{"compound": "C8H8Br2", "space_group": "P2_1/c, monoclinic", "method": "r2SCAN+rVV10", "mean on site force constant (C) [N/m]": 743, "mean on site force constant (H) [N/m]": 224, "mean on site force constant (Br) [N/m]": 131}
{"compound": "Fe9Co7", "space_group": "Pm-3m", "method": "DFT-r2SCAN", "mean on site force constant (Fe) [N/m]": 197, "mean on site force constant (Co) [N/m]": 196}
{"compound": "RbMgScBr6", "space_group": "P-31c, trigonal", "method": "r2SCAN+rVV10", "mean on site force constant (Rb) [N/m]": 29, "mean on site force constant (Mg) [N/m]": 74, "mean on site force constant (Sc) [N/m]": 139, "mean on site force constant (Br) [N/m]": 61}
{"compound": "Ba2OTe", "space_group": "P4/nmm", "method": "r2SCAN+rVV10", "mean on site force constant (Ba) [N/m]": 81, "mean on site force constant (O) [N/m]": 81, "mean on site force constant (Te) [N/m]": 49}